* γ-CuTi-type ZrAg, (101) face, top layer Zr, then Ag: r2SCAN Δz of surface Zr (positive away from the slab center) -0.28 angstrom
* SrPdO3 (space group C2221), (110) surface, ending in Sr over O: r2SCAN Δz of surface Sr (positive away from the slab center) -0.27 angstrom